Computed values

crystal & system & method & remark & IR intensity per cell summed over both in-plane directions [km/mol] \\
\hline
α-cristobalite SiO2(101) with 4.9 single silanols per nm² & band of the O-H stretch of weakly hydrogen-bonded OH bonded to Si (the lower in wavenumber of 2 such; one mode per cell) at the reacting site after the step Sn-O-H* + HfCl4 → Sn-O-HfCl3* + HCl (earlier: SnCl4 binds at O-H and loses Cl as HCl, then H2O replaces the grafted group's Cl with OH, releasing HCl (three times)), 1.6 nm² cell & GGA-PBEsol & not checked against measurements; the product may have lower forms; rough, from few k-points & 500 \\